Computed values

[PBEsol] Hf₅Si₃ (space group P-31m), Sr at the Hf position (15-fold site), on 1 of 30 sublattice sites: density of states within about 0.4 eV of the Fermi energy = 0.493 states/eV per atom